| Crystal | Symmetry | System | Theory | Remark | Result |
|---|---|---|---|---|---|
| Nb | Im-3m | dissolved Pd | optB86b-vdW on r²SCAN geometries | the same calculation in r2SCAN missed its lab check | equilibrium activation enthalpy of interstitial diffusion, with its most stable site as the zero of energy 3.73 eV |
| scission of the hafnium–oxygen bond of Hf(OH)3-OZr(OH)3, a cluster model of doped or mixed HfO2, by H3PO4 in water | - | 3 extra explicit H2O, [etchant] = 1 M, incoming ligand coordinates to the metal first | LC-ωPBE-D3(BJ)/SMD//B3LYP-D4 | this method missed its lab check; includes the metal's uptake of water; the metal may hold too few waters; forms with a further bridge, which can be much lower, were left out | Gibbs free energy of the reactant complex relative to the separated reactants at 25 °C -97.9 kJ/mol; ΔG of TS1 for Hf-O bond formation at 25 °C with respect to the separate reactants -91.1 kJ/mol; free-energy difference at 25 °C (first intermediate, with the bond intact and a non-water entering group attached to the metal, minus separated reactants) -148.6 kJ/mol; Gibbs free energy change at 25 °C from the separated reactants to the second intermediate, with the bond intact and a new non-water ligand on the metal center -110.7 kJ/mol; Gibbs free energy of TS3 (Hf-O bond cleavage) relative to the separated reactants at 25 °C -94.1 kJ/mol; ΔG of the product complex vs. separated reactants (25 °C) -124.4 kJ/mol |